First-principles data

HSE06@PBE gives a sheet of SnSSe [C2/m] (2 layers) an electron affinity of 5.10 eV. PBE+D3(BJ) predicts that an ultrathin sheet of InBiSe3 [P2_1/m, monoclinic] (1-layer) has an electron affinity of 5.06 eV. DFT (PBEsol) predicts that TiAg2BaSe4 (001) [I222, orthorhombic] (12.6 Å thick film) has an electron affinity of 4.35 eV. PBE+D3(BJ) gives an ultrathin sheet of Zr2Se3S3 [Pm, monoclinic] (2-layer) (remark: doubtful) an electron affinity of 4.92 eV. DFT-LDA gives Al4PAsSb2 (010) [Cm, monoclinic] (4.1 Å thick film) an electron affinity of 3.69 eV. HSE06@PBE gives NaCl-type strontium sulphide (001) (17.9 Å thick film) an electron affinity of 1.79 eV. DFT (PBEsol) gives α-vanadia (010) (5.8 Å thick film) an electron affinity of 5.11 eV. In the lab, V2O5 (Pmmn) shows an electron affinity of 6.46 eV. WC gives antifluorite magnesium germanide (111) [Fm-3m, cubic] (14.7 Å thick film) an electron affinity of 2.90 eV. HSE06@PBE predicts that the (010) surface of AlNbO4 [Cmmm] (6.5 Å film) has an electron affinity of 3.36 eV. HSE06@PBE gives an ultrathin sheet of SnGe3Se4 (remark: doubtful) an electron affinity of 3.22 eV. DFT-LDA gives an ultrathin sheet of Zr2Hf3S10 [C2/m, monoclinic] (2-layer) an electron affinity of 5.53 eV. DFT (PBEsol) predicts that the (010) surface of AlTaO4 [Pbcn] (16.9 Å film) has an electron affinity of 3.79 eV.